DFT results

| Compound | Space group | System | Method | Remark | Result |
|---|---|---|---|---|---|
| YAgMgCa | No. 216 | +1.2% uniaxial strain along [110] | DFT (PBEsol) | - | D(E) averaged from about 0.2 eV below to about 0.2 eV above EF 0.743 states/eV per atom; mean magnitude of the group velocity on the Fermi surface 3.977 10⁵ m/s; strain energy 0.687 meV/atom; uniaxial stress σ (positive in tension) 0.687 GPa |
| Sc2MgGeO6 | No. 164 | +1.6% biaxial strain in the (0001) plane | GAM | without LO-TO splitting | highest-frequency Γ mode without LO–TO splitting 721 1/cm |
| Zn4AlGa3O10 | Fmm2 | - | DD-RSH-CAM | - | calculated band gap Eg 3.72 eV |
| VLiNaKTe4 | No. 82 | - | r²SCAN+D3(BJ) | - | lowest Γ-point phonon frequency excluding acoustic modes (imaginary reported as negative) 34.16 1/cm |